Calculated properties

[r²SCAN] 4H-SiC, native C interstitial: (+/2+) charge transition level above the VBM = 0.63 eV, (0/+) charge transition level above the VBM = 1.15 eV, (−/0) charge transition level above the VBM = 2.18 eV, (2−/−) charge transition level above the VBM = 2.41 eV
[r²SCAN] trigonal iron silicide Fe5Si (space group P-3m1), (0001) surface plane, Si-terminated, with Fe beneath and, on the other side, Fe-terminated, with Fe and Fe beneath: surface energy averaged over both terminations = 2.47 J/m2, average of the principal surface stresses (mean of both faces, tension positive) = 1.3 N/m
[r2SCAN with HSE06 band edges] scheelite-type SrMoO4, N dopant on an O site (remark: further charges may be stable): PL FWHM (300 K, electron capture, initial charge 0) = 0.65 eV
[HSE06] TaNbO5 (space group Cc), (010) surface, ending in 2 O over O, from the bulk band edges: EA = 4.1 eV
[r2SCAN with HSE06 band edges] BaSr3F8 (space group Pm-3m), K on Ba's site (remark: further charges may be stable): PL FWHM (300 K, electron capture, initial charge 0) = 1.04 eV
[r²SCAN] BaMgZn2Al (space group I-4m2), (001) surface, ending in half a plane of Ba over Zn: Ba surface-atom displacement along the outward normal, referenced to the slab center = -0.31 Å
[r2SCAN with HSE06 band edges] monoclinic strontium tantalum fluoride SrTaF7 (space group P2_1/m), O dopant on a F site, 4f (0.19, 0.08, 0.64), growth limit minimizing the defect's ΔH_f: ΔE_f(q = +2) with the Fermi energy at the VBM = -1.31 eV, ΔE_f(q = +1) with the Fermi energy at the VBM = 0.31 eV, ΔE_f(q = 0) with the Fermi energy at the VBM = 1.93 eV, ΔE_f(q = -1) with the Fermi energy at the VBM = 5.67 eV
[HSE06] tetragonal gallium tin telluride Ga2SnTe (space group I-42d), (101) surface plane, terminated by half a layer of Ga, with Te beneath, from the bulk band edges: EA = 4.0 eV
[PBE0] α-Al2O3, Be dopant on an Al site: (+/2+) charge transition level above the VBM = 0.75 eV, (0/+) charge transition level above the VBM = 1.20 eV, (−/0) charge transition level above the VBM = 1.56 eV
[r²SCAN] monoclinic lanthanum zirconium oxide La2Zr2O7 (space group C2/m), (010) surface plane, La-terminated, with 2 O beneath: specific surface energy = 1.1 J/m2
[DD-RSH-CAM] rhombohedral hafnium niobium oxide HfNb3O6 (space group R-3), O vacancy, 18f site at (0.02, 0.2, 0.67): (0/+) charge transition level above the VBM = 0.72 eV, (0/+) charge transition level below the CBM = 1.68 eV, (−/0) charge transition level above the VBM = 1.88 eV, (−/0) charge transition level below the CBM = 0.53 eV, (2−/−) charge transition level above the VBM = 2.25 eV, (2−/−) charge transition level below the CBM = 0.16 eV
[r²SCAN] orthorhombic intermetallic CaZn (space group Cmcm), (110) surface plane, Ca-terminated, with Zn beneath: specific surface energy = 0.8 J/m2
[HSE06] orthorhombic hafnium oxide HfO2 (space group Pca2_1), Sc-Ti pair (Sc_Hf–Ti_Hf) (remark: the host may rearrange around Sc_Hf–Ti_Hf(+1); the host may rearrange around Sc_Hf(+1)): binding energy (isolated defects minus complex) for Sc_Hf (q = +1) + Ti_Hf (q = 0) → (Sc_Hf-Ti_Hf) (q = +1) = 0.19 eV
[r2SCAN+rVV10 with HSE06 band edges] monoclinic Ag2CdSnSeS3 (space group Cm), Sn vacancy, in the growth limit that most favours this defect: ΔE_f(q = +2) with the Fermi energy at the VBM = 1.65 eV, ΔE_f(q = +1) with the Fermi energy at the VBM = 2.09 eV, ΔE_f(q = 0) with the Fermi energy at the VBM = 2.88 eV, ΔE_f(q = -1) with the Fermi energy at the VBM = 4.14 eV, ΔE_f(q = -2) with the Fermi energy at the VBM = 5.19 eV
[r2SCAN+rVV10] MgCd3Te4 (space group P-43m), (210) surface, ending in Cd (out of MgCd) over half a plane of Te, half a plane of Cd and 2 Te, from the bulk band edges: EA = 3.9 eV
[r2SCAN with HSE06 band edges] tetragonal lanthanum molybdenum oxide La2MoO6 (space group I4_1/acd), N dopant on an O site, 32g (0.17, 0.08, 0.84) (remark: further charges may be stable): N_unpaired (q = +3) = 2, N_unpaired (q = +2) = 1, N_unpaired (q = +1) = 0.00, N_unpaired (q = -1) = 0.00
[r2SCAN+U] tetragonal tantalum molybdenum oxide TaMo2O6 (space group P4_2nm), (100) surface plane, terminated by 3 O, with TaMo2 beneath: tensile surface stress τ averaged over in-plane directions = 0.4 N/m
[r²SCAN] tetragonal ZrSiO4 (space group I4_1/amd), neutral O vacancy, O-rich: formation energy = 6.1 eV
[r²SCAN] alpha-ThSi2-type LaSi2 (space group I41/amd), (112) surface, ending in Si over La: Si surface-atom displacement along the outward normal, referenced to the slab center = -0.02 Å
[r²SCAN] monoclinic LiMo2SbO8 (space group C2/c), (001) surface plane, terminated by half a layer of LiO2, with O beneath, from the bulk band edges: VBM depth below vacuum = 7.5 eV
[r²SCAN] monoclinic barium erbium silver sulfide BaErAgS3 (space group C2/m), neutral Ba vacancy, Ba-rich: ΔE_f without atomic relaxation = 6.92 eV, change in total magnetization ΔM (4f moments not counted) = 0.0 Bohr magnetons
[r2SCAN with HSE06 band edges] In2S3 (space group R-3c), S on In's site, in the growth that favours it most (remark: further charges may be stable): ΔH_f (E_F = E_VBM + E_g/2) = 1.71 eV
[r²SCAN] InGaZnO4 (space group P2/m), Ga on Zn's site next to a vacancy of In, an ordered alloy (remark: Ga_Zn–v_In can rearrange into a lower defect): lowest energy found relative to the nearest-neighbour configuration for defects 4.85 Å apart in charge state -2 = 0.18 eV, lowest energy found relative to the nearest-neighbour configuration for defects 4.86 Å apart in charge state -2 = 0.16 eV
[r2SCAN+rVV10 with HSE06 band edges] rhombohedral SrLaSbTe (space group R3m), C dopant on a Sb site, in the growth limit that most favours this defect (remark: further charges may be stable): ΔE_f(q = 0) with the Fermi energy at the VBM = 2.23 eV, ΔE_f(q = -1) with the Fermi energy at the VBM = 2.38 eV